Simulation summary

With transition-state theory on r²SCAN+rVV10, we obtain for RuO4 adsorbed on a full inhibitor layer of CF3COOH (bound by CF3COOH + OH* → C2O2F3* + H2O; 3.4 per nm²), less one molecule per cell, on amorphous SiO2 with 4.1×10¹⁴ OH/cm² (A = 1.45 nm², P = 10 Pa) (remark: not checked against measurements; one patch of a glass that a learned potential made; the slab has a lower form; with estimated vibrations) a log10 of the equilibrium fractional coverage by the intact molecule, ignoring reactions (250 °C) of -7.1.